Computed values

| Compound | Symmetry | Case | Functional | Result |
|---|---|---|---|---|
| MnNi$_4$Pt$_4$ | #139 | - | r2SCAN meta-GGA | saturation magnetization 0.81 T; spin polarization at the Fermi level -47 % |
| Er$_5$Pt$_4$ | #62 | - | r2SCAN meta-GGA | Pt–Pt nearest-neighbor distance 2.77 Å; minimum erbium–platinum bond distance d$_{min}$ 2.78 Å |
| Sr$_2$Rh$_4$PtB$_4$ | #69 | - | r2SCAN meta-GGA | resistivity–mean free path product along the worst axis 95.0 ×10⁻¹⁶ Ω m² |
| MgRuZn$_6$ | #12 | - | r2SCAN meta-GGA | σ$_{abs}$/V for a small spherical nanoparticle in water at λ = 400–700 nm 8.7 μm²/μm³; σ$_{abs}$/V for a small spherical nanoparticle in water at λ = 700–1350 nm 3.7 μm²/μm³ |
| Ta$_5$W$_4$Ru | #123 | - | r2SCAN meta-GGA | K$_0$ 263 GPa |
| RaTi(PO4)2 | C2/m | - | r2SCAN meta-GGA | electron effective mass 3.00 m₀ |
| La$_2$Ni$_3$Si$_2$ | #14 | - | r2SCAN meta-GGA | optical reflectivity R at 450 nm 48 %; optical reflectivity R at 550 nm 52 %; optical reflectivity R at 633 nm 53 %; optical reflectivity R at 650 nm 53 % |
| Rb$_2$ZrS$_3$ | #63 | - | r2SCAN+rVV10 | c-axis hole mass m$_h$,c 0.36 m₀; hole effective mass along [010] 1.3 m₀; hole effective mass along a 23 m₀ |
| Zr$_3$Zn$_4$Se | #140 | - | r2SCAN meta-GGA | interband imaginary permittivity ε″ at 3 eV 13; interband imaginary permittivity ε″ at 5 eV 8.8 |
| La$_2$Ni | #12 | - | r2SCAN meta-GGA | main component V$_{zz}$ of the EFG tensor at Ni 2.92 ×10²¹ V/m²; electric field gradient asymmetry η at the nickel nucleus 0.72; absolute value of the nuclear quadrupole coupling constant of nickel 11.5 MHz; highest-frequency Ni NQR line 6.20 MHz |
| Bi$_4$MnS$_7$ | #12 | - | r2SCAN meta-GGA | electron effective mass 0.26 m₀ |
| Cs$_2$Mn$_3$S$_4$ | #21 | - | r2SCAN+rVV10 | hole effective mass along [010] 1.3 m₀; hole effective mass along a 2.0 m₀; c-axis hole mass m$_h$,c 3.0 m₀ |
| Mg$_2$Pd$_4$InSn | #166 | 119Sn Mössbauer spectroscopy | r2SCAN meta-GGA | tin isomer shift referenced to SnO$_2$ or CaSnO$_3$ 1.39 mm/s; Sn quadrupole splitting 0.08 mm/s; main component V$_{zz}$ of the EFG tensor at Sn -0.94 ×10²¹ V/m²; electric field gradient asymmetry η at the tin nucleus 0.00 |
| PdTi$_3$Se$_6$ | #148 | - | r2SCAN meta-GGA | elastic modulus c$_{15}$ 6.4 GPa |
| Ba$_2$SrBi$_2$ | #164 | - | r2SCAN shifted to the HSE06 gap + SOC | n(0) 3.35; optical permittivity ε$_{opt}$ 11.2; RI at 589 nm 3.46; static electronic birefringence 0.043; optical anisotropy Δn (589 nm) 0.028; direct optical absorption onset E$_{onset}$ at 1 μm⁻¹ 0.72 eV |
| LiHgSnI$_3$ | #11 | 119Sn Mössbauer spectroscopy | r2SCAN+rVV10 | tin isomer shift referenced to SnO$_2$ or CaSnO$_3$ 4.03 mm/s; Sn quadrupole splitting -0.18 mm/s; main component V$_{zz}$ of the EFG tensor at Sn 2.19 ×10²¹ V/m²; electric field gradient asymmetry η at the tin nucleus 0.26 |
| MgZn$_2$SeO$_6$ | #15 | - | r2SCAN meta-GGA | hole effective mass along a* 1.7 m₀; c-axis hole mass m$_h$,c 6.4 m₀; hole effective mass along [010] 15 m₀ |
| SrTi2N3 | Immm | - | r2SCAN meta-GGA | formation enthalpy -1.67 eV/atom |
| Er2Ni12P7 | P-6 | - | r2SCAN meta-GGA | optical reflectivity R at 450 nm 40 %; optical reflectivity R at 550 nm 46 %; optical reflectivity R at 633 nm 49 %; optical reflectivity R at 650 nm 49 % |
| C$_{12}$H$_{12}$N$_2$S$_2$ | #14 | - | r2SCAN+rVV10 shifted to the HSE06 gap | n(0) 1.91; optical permittivity ε$_{opt}$ 3.63; RI at 589 nm 1.98; static electronic birefringence 0.397; optical anisotropy Δn (589 nm) 0.479; ν$_d$ 15 |
| CaVSi$_2$O$_7$ | #5 | - | r2SCAN+U | net magnetic moment μ 0.09 μB per atom |
| Y$_2$Ti$_2$O$_5$Te$_2$ | #139 | - | r2SCAN+rVV10 | average atomic basin volume of yttrium from Bader analysis 13.5 Å^3; average atomic basin volume of titanium from Bader analysis 7.6 Å^3; average atomic basin volume of oxygen from Bader analysis 14.9 Å^3; average atomic basin volume of tellurium from Bader analysis 38.6 Å^3 |
| Ac$_3$PN$_5$ | #140 | - | r2SCAN meta-GGA | volume per atom 15.9 A^3/atom |
| Ti$_2$AuGa | #65 | - | r2SCAN meta-GGA | total DOS at the Fermi energy calculated with SOC 0.53 per eV per atom |
| K$_2$LiInAs$_2$ | #64 | - | r2SCAN + SOC | valence-band spin splitting 0.00 meV; linear-in-k valence-band spin-splitting parameter 0.00 eV Å; spin-splitting energy ΔE (CB) 0.00 meV; k-linear conduction-band spin-splitting coefficient 0.00 eV Å |
| Mn$_5$Si | #123 | - | r2SCAN meta-GGA | minimum manganese–silicon bond distance d$_{min}$ 2.47 Å; Mn–Mn nearest-neighbor distance 2.67 Å |
| Ba2(O2)F6 | P-1 | - | HSE06 hybrid DFT | calculated direct band gap 2.31 eV |
| BaScCr2O8 | P-3m1 | - | r2SCAN+U | d ln μ/d ln V of the magnetic moment μ 0.29; bulk modulus −V(∂P/∂V) 67.8 GPa |
| Y4IrSeS2 | P2/m | - | r2SCAN meta-GGA | average atomic basin volume of yttrium from Bader analysis 15.4 Å^3; average atomic basin volume of iridium from Bader analysis 33.9 Å^3; average atomic basin volume of selenium from Bader analysis 30.9 Å^3; average atomic basin volume of sulfur from Bader analysis 28.8 Å^3 |
| CoGaCr$_2$O$_6$ | #146 | - | HSE06 hybrid DFT | maximum absolute site-projected moment within Cr spheres 2.48 μB |
| K$_3$BiP$_2$S$_8$ | #19 | - | r2SCAN+rVV10 | formation enthalpy -0.89 eV/atom |
| BiRh$_2$Se$_2$ | #11 | - | r2SCAN meta-GGA | interband imaginary permittivity ε″ at 3 eV 14; interband imaginary permittivity ε″ at 5 eV 6.6 |